Cu6Ga6Sr [Immm]
functional: r²SCAN
mean Bader atomic volume of strontium: 16.5 Å3
mean Bader atomic volume of copper: 13.6 Å3
mean Bader atomic volume of gallium: 15.9 Å3

GaSe2Ta [P-6m2]
functional: r²SCAN
bulk resistivity times mean free path along the axis where the product is largest: 29.9 ×10⁻¹⁶ Ω m²

Cl6InNa2V [P1]
functional: HSE
computed band gap: 1.83 eV

Y3Ir2Pd [P4/mmm]
functional: r²SCAN
magnetic moment: 0.00 μ_B/atom